Q: What does the study of a defect in DD-RSH-CAM (with r²SCAN+rVV10's lattice and size correction) give for H_i in MgAs2O6 (P-31m)?
A: The DD-RSH-CAM donor ionization energy of interstitial hydrogen (level below E_C) is 1.34 eV, the defect acceptor level above the VBM (DD-RSH-CAM) is 6.14 eV, the DD-RSH-CAM depth of the defect's deepest level from the nearer band edge is 1.34 eV and the H⁺ interstitial formation energy for E_F at the top of the valence band (DD-RSH-CAM, chemical potential set by H2 gas) is -3.93 eV.